DFT results

According to r2SCAN+rVV10, the band of the Si-H stretch of SiH bonded to three Si (one mode per cell) at the reacting site after the step Si2H5* → SiH* + SiH4(g) (at two bonded surface atoms (Si-Si2H5 and Si-H)) on otherwise hydrogen-covered silicon (110) face (A_cell = 1.3 nm²) (remark: the product may have lower forms) has a mean bond length ⟨r⟩ of the stretching bonds of 1.487 Å and a Cartesian spring constant between the bonded atoms along the internuclear axis of 16.3 eV/Å². According to DFT-PBEsol, the band of the symmetric Si-O stretch of O bonded to C and Si (mixed with the motion of the slab's own bonds; the lower in wavenumber of 2 such; one mode per cell) at the reacting site after the step O-H* + SiPh(OMe)3 → O-SiPh(OMe)2* + MeOH on α-cristobalite SiO2(101) slab bearing 4.9 single silanols (≡Si-OH) per square nanometer of surface (A_cell = 1.6 nm²) (remark: the product may have lower forms) has a mean bond length ⟨r⟩ of the stretching bonds of 1.652 Å.